DFT results

r2SCAN predicts that Mg6AgGa (I4/mmm) has a formation energy from the elements of -0.1 eV/atom. r2SCAN predicts that In2AlNAs2 (I-4m2) (under biaxial strain of +0.5% in the (001) plane) has an atomic volume of 22 Å³/atom. r2SCAN+rVV10 predicts that HfTi2Ru3Fe3Ge3 (Imm2) (remark: doubtful) has a CBM effective mass of 1.47 m0. PET-MAD-S 1.6+D3(BJ) (machine-learned potential) predicts that BSF (P2_1/m) has a softest optical mode frequency at q = 0 (negative if unstable) of 71.35 cm-1. PBEsol predicts that Sn4S7Se (R3m) (at 3 GPa) has an atomic volume of 22 Å³/atom. r2SCAN predicts that Mg4Ga4PN3 (I4mm) has a density ρ of 4.294 g/cm^3, an average nearest-neighbor distance of 2.027 angstrom, a lattice parameter along the a axis of 4.727 angstrom, a c-axis lattice parameter of 15.55 angstrom, an average nearest-neighbor distance for nitrogen atoms of 1.862 angstrom and an average nearest-neighbor distance for phosphorus atoms of 2.214 angstrom. MS2 predicts that BaGaBi (P3m1) has an atomic volume of 33 Å³/atom. PET-OMAD-S (machine-learned potential) gives Ge5C (P-6m2) (remark: without LO-TO splitting) a highest-frequency Γ mode without LO–TO splitting of 611 cm-1. vdW-DF-cx predicts that rock-salt PbSe (under biaxial strain of +0.5% in the (110) plane) has a strain energy per atom of 0.463 meV atom⁻¹ and an average of the two in-plane principal stresses (tension taken as positive) of 0.491 GPa. HSE06 gives Ta2MoWN4 (Amm2) a formation energy from the elements of -0.7 eV/atom. HSE06 predicts that LuInO3 (P21/m) (on the lattice of LuYO3) has a theoretical lowest direct bandgap of 2.847 eV. ωB97X gives Rb2AuI (Fm-3m) a theoretical E_g of 7.2 eV.